DFT results

Q: What does DFT (r2SCAN) give for rhombohedral LaCuO$_3$?
A: The density of electronic states g(E) within roughly 0.4 eV on either side of the Fermi level is 0.241 states/eV per atom.

Task: estimate the rVV10 result for a neutral Mo vacancy (site 3 of 3) in Mo$_3$VS$_5$Se$_3$ (P3m1) (36-atom supercell).
Answer: density of electronic states g(E) within roughly 0.4 eV on either side of the Fermi level 0.329 states/eV per atom, DOS spin polarization near E$_F$ -12.24 %, total magnetic moment per cell 2.607 μ_B and maximum local spin moment 0.789 μ_B

Task: estimate the optB88-vdW result for BaCu$_3$S$_3$ (R$\bar{3}$).
Answer: density of electronic states g(E) within roughly 0.4 eV on either side of the Fermi level 0.646 states/eV per atom

Q: What does HSE12s give for a neutral In-on-Ag antisite defect in Au$_3$Ag$_2$In (P$\bar{6}$m2) (24-atom supercell)?
A: The density of electronic states g(E) within roughly 0.4 eV on either side of the Fermi level is 0.236 states/eV per atom.

Task: estimate the hybrid DFT (HSE06) result for a Hf substitutional on Ca in CaMgSb (I4/mmm) (substitution level 1/18).
Answer: density of electronic states g(E) within roughly 0.4 eV on either side of the Fermi level 0.176 states/eV per atom

Task: estimate the r²SCAN+SOC result for a Mo substitutional on Zr in Zr$_2$Zn$_3$In$_3$ (Pmmm) (substitution level 1/8).
Answer: density of electronic states g(E) within roughly 0.4 eV on either side of the Fermi level 0.278 states/eV per atom

Task: estimate the r²SCAN+D3(BJ) result for a neutral Mg vacancy in MgTi$_2$C (R$\bar{3}$m) (28-atom supercell) (remark: doubtful: the average over energy may be far from the value at the Fermi level itself, and can even change the other way).
Answer: density of electronic states g(E) within roughly 0.4 eV on either side of the Fermi level 0.503 states/eV per atom

Q: What does DFT-PBEsol give for a neutral Ca vacancy in Ca$_2$Rh$_3$P (R$\bar{3}$m) (24-atom supercell)?
A: The density of electronic states g(E) within roughly 0.4 eV on either side of the Fermi level is 0.557 states/eV per atom.

Q: What does r²SCAN+SOC give for Hf$_4$ZnN$_2$ (P2$_1$/m)?
A: The density of electronic states g(E) within roughly 0.4 eV on either side of the Fermi level is 0.298 states/eV per atom.

Q: What does DFT-PBEsol give for a neutral Ag vacancy in Sc4Au2AgGa (R-3m) (32-atom cell)?
A: The density of electronic states g(E) within roughly 0.4 eV on either side of the Fermi level is 0.933 states/eV per atom.

Task: estimate the BEEF-vdW result for a neutral As vacancy in Zr$_6$CoAs$_2$ (P31m) (27-atom supercell).
Answer: density of electronic states g(E) within roughly 0.4 eV on either side of the Fermi level 1.006 states/eV per atom

Task: estimate the DFT (LDA) result for a neutral S vacancy (site 2 of 3) in FeTa$_2$S$_6$ (C2/m) (27-atom supercell).
Answer: density of electronic states g(E) within roughly 0.4 eV on either side of the Fermi level 0.449 states/eV per atom, DOS spin polarization near E$_F$ -54.10 %, total magnetic moment per cell 6.538 μ_B and maximum local spin moment 2.813 μ_B

Task: estimate the vdW-DF-cx result for Mo3ReS4Se4 (Pmm2).
Answer: density of electronic states g(E) within roughly 0.4 eV on either side of the Fermi level 0.231 states/eV per atom

Q: What does DFT-PBEsol give for a neutral Ge-on-Ir antisite defect (site 1 of 3) in Sr$_2$Ir$_4$InGe$_3$ (P$\bar{4}$m2) (30-atom supercell)?
A: The density of electronic states g(E) within roughly 0.4 eV on either side of the Fermi level is 0.480 states/eV per atom.

Task: estimate the vdW-DF2 result for a Mo substitutional on Fe (next to 7 Fe, 3 Ni and 4 P) in Fe$_2$NiP (P1) (substitution level 1/16).
Answer: density of electronic states g(E) within roughly 0.4 eV on either side of the Fermi level 0.846 states/eV per atom, DOS spin polarization near E$_F$ -20.98 %, total magnetic moment per cell 28.11 μ_B and maximum local spin moment 2.237 μ_B

Q: What does DFT-PBEsol give for a neutral Ir vacancy (site 1 of 3) in FeIr5 (Cmmm) (48-atom cell)?
A: The density of electronic states g(E) within roughly 0.4 eV on either side of the Fermi level is 1.105 states/eV per atom, the DOS spin polarization near E$_F$ is -0.03 %, the total magnetic moment per cell is 1.846 μ_B and the maximum local spin moment is 2.380 μ_B.

Task: estimate the DFT (r2SCAN) result for a neutral Pt-on-Ir antisite defect (next to 8 Al and 2 Cu) in Ir$_2$PtCuAl$_8$ (P422) (24-atom supercell).
Answer: density of electronic states g(E) within roughly 0.4 eV on either side of the Fermi level 0.392 states/eV per atom

Task: estimate the DFT-PBEsol result for a Ta substitutional on Mo (site 1 of 3) in W$_2$Mo$_5$C$_7$ (P$\bar{6}$m2) (Ta doping level: 20%).
Answer: density of electronic states g(E) within roughly 0.4 eV on either side of the Fermi level 0.279 states/eV per atom

Q: What does hybrid DFT (HSE06) give for Mo substituting for Ta (site 1 of 2) in TiTa2NbC4 (P4mm) (1 in 8)?
A: The density of electronic states g(E) within roughly 0.4 eV on either side of the Fermi level is 0.256 states/eV per atom.

Task: estimate the r²SCAN+D3(BJ) result for neutral B at an interstitial site in AgCuGa (P$\bar{6}$m2) (36-atom supercell).
Answer: density of electronic states g(E) within roughly 0.4 eV on either side of the Fermi level 0.266 states/eV per atom

Q: What does HISS give for a Tl substitutional on Al in Ca$_2$Ni$_3$AlSi$_4$ (P$\bar{4}$m2) (substitution level 1/4)?
A: The density of electronic states g(E) within roughly 0.4 eV on either side of the Fermi level is 0.282 states/eV per atom.

Task: estimate the optB88-vdW result for Pd$_5$AuCu$_2$ (I4/mmm).
Answer: density of electronic states g(E) within roughly 0.4 eV on either side of the Fermi level 0.859 states/eV per atom

Q: What does MS-PBEl give for In4BiTe3 (I4/mmm)?
A: The density of electronic states g(E) within roughly 0.4 eV on either side of the Fermi level is 0.359 states/eV per atom.

Task: estimate the hybrid DFT (HSE06) result for a neutral Ni-on-Al antisite defect in Y$_3$PdNiCuAl$_3$ (P3) (27-atom supercell).
Answer: density of electronic states g(E) within roughly 0.4 eV on either side of the Fermi level 0.545 states/eV per atom